Calculated properties

[DFT-HSE06] C_i near SiO2/4H-SiC on the polar (0001) and (0001̄) faces (model 3), 3.6 Å into the 4H-SiC from interface 2, the C face, (000-1), of 4H-SiC against SiO2, bonded to 1 C + 3 Si at charge +2, bonded to 1 C + 3 Si at charge -2 (remark: one site in one model; includes a wider rearrangement of the stack; not converged with the cell's size; its depth differs with its charge; this method missed its lab check): thermodynamic charge-state transition energy (-1/-2) measured from the valence band top of 4H-SiC = 2.48 eV, ε(-1/-2) relative to the conduction band minimum of 4H-SiC, measured downward = 0.66 eV, thermodynamic transition level ε(-1/-2) relative to the valence band maximum of amorphous SiO2 = 5.17 eV, trap depth below the conduction band of amorphous SiO2, -1/-2 transition = 2.31 eV